We ran r2SCAN on HSE06 geometries on a tungsten atom occupying a gallium lattice site (WGa) in zinc blende GaAs [F-43m] (charge 0, spin 1/2, about D2d symmetry, nucleus: As with 4 Ga at 2.45 to 2.46 Å, 4.7 Å from the atom with the most spin, mean of 4 alike) (remark: the ground state is unsure) and found that its ⁷⁵As NQCC is -3.29 MHz and its atomic spin population (Voronoi partitioning) is 0.000 electrons.